{"formula": "CdCl2-type Cl₂Ni", "sg": "R-3m, rhombohedral", "xc": "rev-vdW-DF2", "magnetic moment per atom [μB per atom]": 0.7}
{"formula": "C₅Si₄Sn", "sg": "R3m, rhombohedral", "case": "Cᵢ⁰, 30-site supercell", "xc": "PBE", "largest host-atom relaxation distance [Å]": 0.741}
{"formula": "MnP-type PtSi", "case": "Ga_{Pt}, 1 out of 16", "xc": "PBEsol", "average DOS within approximately ±0.4 eV of the Fermi level [states/eV per atom]": 0.282}
{"formula": "LaPtSb", "sg": "F-43m, cubic", "case": "Cd_{Sb}, 1 out of 8", "xc": "PBE", "substitutional energy [eV]": 1.7}
{"formula": "(11-20) AlAsB₂P₂ surface", "sg": "P3m1, trigonal", "case": "d_slab = 7.0 Å", "xc": "r²SCAN+D3(BJ)", "valence band maximum below the vacuum level [eV]": 5.5}
{"formula": "(110) thortveitite-type Ge₂In₂O₇ surface", "sg": "C2/m, monoclinic", "case": "d_slab = 10.5 Å", "xc": "r2SCAN", "valence band maximum below the vacuum level [eV]": 7.7}
{"formula": "Ge₄SiSn₅", "sg": "Cm, monoclinic", "xc": "r2SCAN", "average DOS within approximately ±0.4 eV of the Fermi level [states/eV per atom]": 0.066}
{"formula": "WC-type NNb", "sg": "P-6m2, hexagonal", "xc": "PBEsol", "formation energy from the elements [eV atom⁻¹]": -1.4, "observed": "NNb (phase not stated): formation enthalpy = -56.2 kcal/mol, or -1.22 eV/atom (298 K)"}